Computed values

| Compound | Space group | System | Method | Wavenumber of the lowest-lying optical phonon at the Brillouin zone centre (negative if imaginary) [cm-1] |
|---|---|---|---|---|
| SrSnO3 | Imma | ε_biax = -1.5% in the (001) plane | PET-OMat-S (machine-learned potential) | 79.76 |
| anatase TiO2 | I41/amd | [100], [001] shear strain component = +4.5% | GFN1-xTB (tight binding) | -113.5 |